Calculated properties

Bi2Sb4Te9, nanosheet, +2% biaxial strain in its plane by rSCAN -> electron affinity 4.73 eV